DFT results

With PBEsol, we obtain for Cu2HgSe2SiTe2 in C2, no. 5 a ΔH_f of -0.2 eV atom⁻¹. With r²SCAN, we obtain for ordered Ba0.25Sr0.5Ca0.25Se in Cmmm, no. 65 a ΔH_f of -2.3 eV atom⁻¹. With PBEsol, we obtain for CCa2La4NSn2 in I4/mmm, no. 139 a ΔH_f of -0.8 eV atom⁻¹. With r²SCAN, we obtain for BiCsS2 in R-3m, no. 166 a ΔH_f of -0.9 eV atom⁻¹. Calculations on C3NbSi2 in P63mc, no. 186 with LDA yield a ΔH_f of 0.0 eV atom⁻¹. With PBEsol, we obtain for InB2N2P in I-4m2 a ΔH_f of -0.1 eV atom⁻¹. Calculations on Ba2AgAuO4 in C2/m with HSE06 yield a ΔH_f of -1.4 eV atom⁻¹. With rev-vdW-DF2, we obtain for InRh2Sn3 in Fmm2, no. 42 (remark: doubtful: it includes the strain energy of another functional's geometry) a ΔH_f of -0.2 eV atom⁻¹. With vdW-DF-cx, we obtain for At3In2 in I41/amd, no. 141 (remark: doubtful: it includes the strain energy of another functional's geometry) a ΔH_f of -0.4 eV atom⁻¹. With PET-OMAD-S (machine-learned potential), we obtain for Ag3Pt5 in Amm2, no. 38 a ΔH_f of 0.1 eV atom⁻¹. Calculations on Na2AuAs in Cmcm with rSCAN (remark: doubtful: it includes the strain energy of another functional's geometry) yield a ΔH_f of -0.6 eV atom⁻¹. Calculations on HgAl2Se2 in R-3m with PET-OMAD-S (machine-learned potential) (remark: doubtful: it relaxed to a cell whose proportions differ from the given one's by over 8%) yield a ΔH_f of -0.5 eV atom⁻¹.